First-principles data

rhombohedral Pt17Ag8Ge3 [#155] by r2SCAN+rVV10 => E_form -0.1 eV/atom
tetragonal K4OBr2 [#139] by rev-vdW-DF2 => E_form -1.5 eV/atom
orthorhombic CsIn2F7 [#65] by DFT (r2SCAN) => E_form -2.9 eV/atom
La2LuScO6 [R3] by DFT (r2SCAN) => E_form -3.8 eV/atom
cubic Ba2Pd [#225] by r2SCAN+rVV10 => E_form -0.4 eV/atom
CrB-type ThPt by DFT (PBE) => E_form -1.2 eV/atom
Th2UAl4 [Immm] by DFT (r2SCAN) => E_form -0.2 eV/atom
KPt2Ga2 [P-3m1] by DFT (r2SCAN) => E_form -0.4 eV/atom
cubic TiNi12Si3 [#229] by DFT (r2SCAN) => E_form -0.4 eV/atom
trigonal Ti3B6H [#157] by DFT (r2SCAN) => E_form -0.8 eV/atom
tetragonal YTiRh [#129] by DFT (r2SCAN) => E_form -0.6 eV/atom
cubic Sr2AlAsO6 [#225] by r2SCAN+rVV10 => E_form -2.8 eV/atom
monoclinic PbZnCl6 [#5] by r2SCAN+rVV10 => E_form -1.1 eV/atom
monoclinic Cu2ScAlO4 [#12] by DFT (r2SCAN) => E_form -2.4 eV/atom
orthorhombic Ge2N2S [#36] by hybrid DFT (HSE06) => E_form -0.1 eV/atom
triclinic TaSbO5 [#2] by DFT (r2SCAN) => E_form -2.3 eV/atom
rhombohedral Sr4PtO6 [#167] by DFT (r2SCAN) => E_form -2.5 eV/atom
orthorhombic PbCu2SiS4 [#31], no spin by r2SCAN+rVV10 => E_form -0.6 eV/atom
monoclinic Cu2ZrGeS4 [#6] by DFT (PBE) => E_form -0.7 eV/atom
monoclinic InGaO2Cl2 [#13] by r2SCAN+rVV10 => E_form -1.7 eV/atom
Na2Mg(CO3)2 [R-3] by HSE06+D3 => E_form -2.0 eV/atom
CaC2-type barium peroxide, no spin by r2SCAN+rVV10 => E_form -2.2 eV/atom [experiment: BaO2 (I4/mmm): formation enthalpy -629.7 kJ/mol (298 K)]
trigonal Pb2CdI6 [#162] by r2SCAN+rVV10 => E_form -0.7 eV/atom
trigonal TiCuGe2 [#164] by DFT (r2SCAN) => E_form -0.1 eV/atom
orthorhombic NiPdGe2 [#31] by DFT (r2SCAN) => E_form -0.3 eV/atom
hexagonal URuAl [#189] by DFT (PBE) => E_form -0.4 eV/atom
cubic NiRhAl2 [#225] by DFT (PBE) => E_form -0.8 eV/atom
Mg3Pd2Au2 [I4/mmm] by DFT (r2SCAN) => E_form -0.6 eV/atom
hexagonal BaAuSi [#194] by DFT (PBE) => E_form -0.6 eV/atom
Na2MgBeH6 [Fm-3m] by DFT (r2SCAN) => E_form -0.2 eV/atom
tetragonal Cs3CaH5 [#123] by DFT (r2SCAN) => E_form -0.4 eV/atom
NbAsS2 [R-3m] by r2SCAN+rVV10 => E_form -0.9 eV/atom